DFT results

formula	space group	case	theory	result
Bi2STeF2	P3m1	-	PET-MAD-S 1.6+D3(BJ) (machine-learned potential)	heat of formation -1.31 eV atom⁻¹
Mg2ZnCdPt2O8	Imm2	+0.5% uniaxial strain along [010]	GGA-PBEsol	total energy per atom referenced to zero strain 0.198 meV/atom; uniaxial tensile stress (negative in compression) 1.106 GPa